Calculations on the (1 0 0) face of NaOsO3 (space group Pnma) (t_film = 8.0 Å) with HSE06 (remark: doubtful: it includes the strain energy of another functional's geometry) yield a surface energy γ of 1.1 J/m².

Calculations on the (1 0 0) face of In3Al2PAs4 (space group Imm2) (t_film = 6.2 Å) with LDA (remark: doubtful: it includes the strain energy of another functional's geometry) yield a surface energy γ of 0.8 J/m².

Calculations on the (0 1 0) face of CaMg5Cu2 (space group Immm) (t_film = 4.1 Å) with PBEsol yield a surface energy γ of 0.8 J/m².

With r²SCAN, we obtain for the (11-20) surface of PdNiF6 (space group R-3) (12.3 Å film) a surface energy γ of 0.9 J/m².